Simulation summary

homogeneous gas reaction in which TaH2F3 and AlH3 swap ligands to yield TaH3F2 and AlH2F; ωB97M-V//ωB97X-D3(BJ) (remark: not checked against measurements); reaction enthalpy at 298 K -20.0 kJ/mol; Gibbs energy of reaction at 100 °C and 1 bar -25.6 kJ/mol; Gibbs energy of reaction at 200 °C and 1 bar -27.1 kJ/mol; Gibbs energy of reaction at 300 °C and 1 bar -28.7 kJ/mol; Gibbs energy of reaction at 400 °C and 1 bar -30.2 kJ/mol
the gas-phase abstraction Al(C2H5)3 + F → Al(CH3CH)(C2H5)2 + HF; PBE0-D3(BJ)//ωB97X-D3(BJ); reaction enthalpy at 298 K -176.2 kJ/mol
the gas-phase abstraction Cu(Me-amd) + H → Cu(CH3NC(CH2)NCH3) + H2, Me-amd: N,N'-dimethylacetamidinate; ωB97M-V//ωB97X-D3(BJ) (remark: this method missed its lab check on transition metals' reaction enthalpies); reaction enthalpy at 298 K -26.5 kJ/mol; Gibbs energy of reaction at 100 °C and 1 bar -30.8 kJ/mol; Gibbs energy of reaction at 200 °C and 1 bar -32.5 kJ/mol; Gibbs energy of reaction at 300 °C and 1 bar -34.3 kJ/mol; Gibbs energy of reaction at 400 °C and 1 bar -36.3 kJ/mol
the gas-phase protolysis SiI2(CH3)2 + HI → SiI3CH3 + CH4; PW6B95-D3(BJ)//ωB97X-D3(BJ); reaction enthalpy at 298 K -74.7 kJ/mol
homogeneous gas reaction in which Sn(CH3)3Cl and Al(CH3)3 swap ligands to yield Sn(CH3)4 and Al(CH3)2Cl; r²SCAN-D4//ωB97X-D3(BJ) (remark: not checked against measurements); reaction enthalpy at 298 K -42.2 kJ/mol
gas-phase ligand exchange NiCp(NO) + AlH3 → NiH(NO) + AlH2Cp; PW6B95-D3(BJ)//ωB97X-D3(BJ) (remark: not checked against measurements; spin-contaminated); reaction enthalpy at 298 K 120.9 kJ/mol
gas-phase formation of Ir(OOH)(CO)3 and HCl from IrCl(CO)3 and H2O2 by protonolysis; ωB97M-V//ωB97X-D3(BJ) (remark: this method missed its lab check on transition metals' reaction enthalpies); reaction enthalpy at 298 K 71.5 kJ/mol; Gibbs energy of reaction at 100 °C and 1 bar 74.1 kJ/mol; Gibbs energy of reaction at 200 °C and 1 bar 74.7 kJ/mol; Gibbs energy of reaction at 300 °C and 1 bar 75.1 kJ/mol; Gibbs energy of reaction at 400 °C and 1 bar 75.3 kJ/mol
the gas-phase ligand exchange TaBr5 + GeH4 → TaHBr4 + GeH3Br; r²SCAN-D4//ωB97X-D3(BJ) (remark: not checked against measurements); reaction enthalpy at 298 K 45.9 kJ/mol